Computed values

Within vdW-DF2, TiWO5 (Pmc21, orthorhombic) (+1.5% strain along the [100] axis, no transverse cell relaxation) is found to have an electron effective mass m* of 1.04 mₑ.
Within LDA, NbWGe2Si2 (C2/m, monoclinic) (biaxially strained by -1.6% in the (001) plane) is found to have an average volume per atom of 14.1 Å³/atom.